First-principles data

crystal & system & method & remark & result \\
\hline
amorphous SiO2 with 4.1 OH per nm² & reaction O-H* + SiH3(NiPr2) → O-SiH2(NiPr2)* + H2 (first ligand exchange), 1.45 nm² cell & rev-vdW-DF2//r2SCAN+rVV10 & not checked against measurements; one patch of a glass that a learned potential made & energy change on reactant adsorption (adsorbed minus separated) -0.91 eV; ΔE_rxn (separated reactants → separated products) -1.61 eV; reaction energy at the best site found, after byproduct desorption and relative to the separated reactants -1.73 eV; net energy change for adsorption plus surface reaction, starting from separated reactants and excluding product desorption -1.37 eV \\
diamond-cubic germanium & gold interstitial (Auᵢ), at the chemical-potential limit giving the lowest formation energy, Δμ(Au) = 0 eV (elemental reference) & r2SCAN with HSE06 band edges & an unsure finite-size correction; a lower state may be missing; the guest may have taken a host atom's site; not checked against measurements & E_form at the VBM (q = -1) 3.58 eV \\